First-principles data

formula  case  theory  result
reactant complex (RC) for the ligand-exchange reaction WH2Cl3 + BH3 → WH3Cl2 + BH2Cl in the gas phase  spin multiplicity 2  ωB97X-D3(BJ)  W-Cl distance (bond that the reaction breaks) 2.29 Å; W-Cl Mayer bond order (bond that the reaction breaks) 1.15; B-H distance (bond that the reaction breaks) 1.29 Å; B-H Mayer bond order (bond that the reaction breaks) 0.62; W-H distance (bond that the reaction forms) 1.92 Å; W-H Mayer bond order (bond that the reaction forms) 0.30
gas-phase reaction W(CH3O)3Cl2 + CH3OH → W(CH3O)4Cl + HCl  -  ωB97X-D3(BJ)  W-Cl distance (reacting bond in the first reactant) 2.34 Å; W-Cl Mayer bond order (reacting bond in the first reactant) 0.95; Hirshfeld charge on the W in the first reactant 0.70 e; H-O distance (reacting bond in the second reactant) 0.96 Å; H-O Mayer bond order (reacting bond in the second reactant) 0.98
entrance-channel complex of the gas-phase WCl5 + GeH3 → WCl4 + GeH3Cl abstraction  triplet multiplicity  ωB97X-D3(BJ)  W-Cl distance (bond that the reaction breaks) 2.33 Å; W-Cl Mayer bond order (bond that the reaction breaks) 1.02; Ge-Cl distance (bond that the reaction forms) 3.28 Å; Ge-Cl Mayer bond order (bond that the reaction forms) 0.06
pre-reaction complex of the gas-phase reaction WCl5 + Si(OSiH3)3 → WCl4 + SiCl(OSiH3)3  triplet; second reactant: a molecular model of an E′ centre, which is a threefold Si with an unpaired electron; surface modeled: silica  ωB97X-D3(BJ)  W-Cl distance (bond that the reaction breaks) 2.33 Å; W-Cl Mayer bond order (bond that the reaction breaks) 0.98; Si-Cl distance (bond that the reaction forms) 3.36 Å; Si-Cl Mayer bond order (bond that the reaction forms) 0.04
the product complex of the gas-phase ligand exchange WO2(CH3)Cl + Al(CH3)3 → WO2(CH3)2 + Al(CH3)2Cl  singlet  ωB97X-D3(BJ)  W-Cl distance (bond that the reaction breaks) 2.67 Å; W-Cl Mayer bond order (bond that the reaction breaks) 0.43; Al-C distance (bond that the reaction breaks) 4.09 Å; Al-C Mayer bond order (bond that the reaction breaks) 0.00; W-C distance (bond that the reaction forms) 2.10 Å; W-C Mayer bond order (bond that the reaction forms) 1.12
gas-phase reaction W(NH2)3Cl3 + NH3 → W(NH2)4Cl2 + HCl  -  ωB97X-D3(BJ)  W-Cl distance (reacting bond in the first reactant) 2.35 Å; W-Cl Mayer bond order (reacting bond in the first reactant) 0.97; Hirshfeld charge on the W in the first reactant 0.64 e; H-N distance (reacting bond in the second reactant) 1.01 Å; H-N Mayer bond order (reacting bond in the second reactant) 1.00